DFT results

crystal  symmetry  case  functional  remark  result
amorphous SiO2 with 4.1 OH groups/nm²  -  Si atom (in Cl2Si; bonded to 2 Cl, and to O and Si of the surface) of reacted SiCl2 (inserted into a surface Si-O bond), surface coverage 0.69 nm⁻²  r2SCAN on r2SCAN+rVV10 geometries  one small patch, and a learned potential made the glass; the surface is metastable, as it has a lower form; other products may be lower  ground-state Bader charge of Si 2.11 e; Bader charge of Si with the core hole (hole charge included) 1.66 e; number of electrons gained by the adsorbate on core-hole formation from Bader analysis, which overestimates the charge transfer 0.77
Si0.5Ge0.5(100)-(2×1), with one H on each dimer atom  -  surface Si atom (bonded to H and 2 Ge, and to Cl of the adsorbate; 0.8 Å above the adsorbate-free surface's top heavy atom) beside reacted ClF3 (split into Cl (on Si) and 3 × F (on Si)), coverage 0.82 per nm²  r2SCAN on r2SCAN+rVV10 geometries  one random arrangement of the alloy; other products may be lower  ground-state Bader charge of Si 1.51 e; Bader charge of Si with the core hole (hole charge included) 0.69 e
bare NiSi(010), in the setting Pnma, whose b is the shortest axis  -  surface Si atom (bonded to 4 Ni and Si, and to Cl and Mo of the adsorbate; level with the adsorbate-free surface's top heavy atom) beside intact adsorbed MoCl5, coverage 0.89 per nm²  r2SCAN on r2SCAN+rVV10 geometries  the thin slab distorts; the surface is metastable, as it has a lower form; partly dissociated, with a bond stretched by over 18%; at best metastable, as a reacted form is lower  ground-state Bader charge of Si 0.63 e; Bader charge of Si with the core hole (hole charge included) -0.12 e
pristine copper (111) substrate  -  Si atom (in SiH3; bonded to 3 H, and to 3 Cu of the surface) of the adsorbed product of the step SiH4 → SiH3* + H*, surface coverage 1.14 nm⁻²  r2SCAN on r2SCAN+rVV10 geometries  the product may have lower forms  ground-state Bader charge of Si 1.79 e; Bader charge of Si with the core hole (hole charge included) 0.87 e; number of electrons gained by the adsorbate on core-hole formation from Bader analysis, which overestimates the charge transfer 0.92
bixbyite In2O3  Ia-3  In-site Ge adjacent to In-site Si (Ge_In–Si_In), charge +2, on the In site with 6 O at 2.13 to 2.23 Å, atom: Si with 4 O at 1.66 to 1.70 Å, part of the defect  r2SCAN  -  ground-state Bader charge of Si 3.19 e
zinc-blende GaAs  F-43m  Si on As's site next to a vacancy of Ga, charge -2, atom: Si with 3 Ga at 2.40 Å, part of the defect  r2SCAN  -  ground-state Bader charge of Si 0.00 e
bare Si(100) slab with p(2×2) dimer buckling  -  surface Si atom (bonded to 3 Si, and to N of the adsorbate; 0.4 Å below the adsorbate-free surface's top heavy atom) beside intact adsorbed aniline, surface coverage 0.85 nm⁻²  r2SCAN on r2SCAN+rVV10 geometries  -  ground-state Bader charge of Si 0.11 e; Bader charge of Si with the core hole (hole charge included) -0.69 e
4H-SiC  -  C-on-Si antisite defect adjacent to C-site O (C_Si–O_C), 4H polytype, charge 0, on the Si site with 4 C at 1.88 to 1.89 Å and the C site with 4 Si at 1.88 to 1.90 Å, atom: Si with 1 O at 1.83 Å and 3 C at 1.85 to 1.86 Å, 1.8 Å from the defect  r2SCAN  -  ground-state Bader charge of Si 2.81 e; Bader charge difference Δq of Si (defective minus pristine crystal) 0.08 e